Simulation summary

compound  symmetry  functional  remark  formation energy [eV per atom]
triclinic H<sub>2</sub>InCl<sub>5</sub>  P1  r2SCAN+D3(BJ)+SOC  -  -0.94
ScZrNi2  P4/mmm  LDA  -  -0.44
hexagonal Zr<sub>3</sub>Ti<sub>3</sub>Sn<sub>2</sub>P  P-62m  PET-OMat-S (machine-learned potential)  -  -0.74
orthorhombic Zr<sub>2</sub>Nb<sub>2</sub>CO<sub>3</sub>  Cmmm  PBEsol  -  -1.74
tetragonal Sr<sub>2</sub>CaBN<sub>3</sub>  P4/mmm  rVV10  doubtful: it includes the strain energy of another functional's geometry  -1.12
tetragonal CaIn<sub>3</sub>Zn  I4mm  LAK  doubtful: it includes the strain energy of another functional's geometry  -0.26
cubic Pt<sub>6</sub>AuAs  Fm-3m  SCAN  -  0.02
tetragonal In<sub>4</sub>LaCd  P4/mmm  AM05+SOC  doubtful: it includes the strain energy of another functional's geometry  -0.20
trigonal GeSn<sub>2</sub>S<sub>5</sub>Se  P3m1  r2SCAN+D3(BJ)  -  -0.47
TaVSe5  P-1  vdW-DF-C09  -  -0.51
orthorhombic Ti<sub>3</sub>MoSi<sub>2</sub>  Fmm2  PET-MAD-S 1.6 (machine-learned potential)  -  -0.69
tetragonal AgZnAsSe<sub>4</sub>  I-4  PBEsol  -  -0.19